Simulation summary

Calculations on the zinc–gallium complex (Zn$_\text{Al}$–Ga$_\text{Al}$) in wurtzite AlN (charge 0, spin 1/2, about Cs symmetry, nucleus: N with 4 Al at 1.89 to 1.90 Å, 2.92 Å from the atom with the most spin, mean of 2 alike) with PBEsol on HSE06 geometries yield a ¹⁴N isotropic hyperfine coupling constant of 1.56 MHz, a dipolar hyperfine coupling T of ¹⁴N (A∥ = A$_{iso}$ + 2T) of 2.45 MHz, a quadrupolar coupling constant C$_Q$ for nitrogen-14 of 0.26 MHz and a N↑ − N↓ in the atom's Voronoi cell of 0.046 electrons. With DD-PBE0 on HSE06 geometries, we obtain for rhodium incorporated on the gallium sublattice in wurtzite GaN (P6$_3$mc, #186) (charge -1, spin 3/2, about C3v symmetry, nucleus: N with 3 Ga at 1.90 Å and 1 Rh at 2.13 Å, 2.13 Å from the atom with the most spin, mean of 4 alike) a ¹⁴N isotropic hyperfine coupling constant of 7.80 MHz, a dipolar hyperfine coupling T of ¹⁴N (A∥ = A$_{iso}$ + 2T) of 1.79 MHz, a quadrupolar coupling constant C$_Q$ for nitrogen-14 of -0.48 MHz and a N↑ − N↓ in the atom's Voronoi cell of 0.168 electrons. With DD-PBE0 on HSE06 geometries, we obtain for the vacancy–silicon complex (V$_\text{B}$–Si$_\text{B}$) in h-BN (P6$_3$/mmc, #194) (at the measured lattice, charge -1, spin 1/2, about C1 symmetry, nucleus: N with 2 B at 1.39 Å, 2.61 Å from the atom with the most spin) a ¹⁴N isotropic hyperfine coupling constant of 70.3 MHz, a dipolar hyperfine coupling T of ¹⁴N (A∥ = A$_{iso}$ + 2T) of 12.6 MHz, a quadrupolar coupling constant C$_Q$ for nitrogen-14 of 1.15 MHz and a N↑ − N↓ in the atom's Voronoi cell of 0.253 electrons.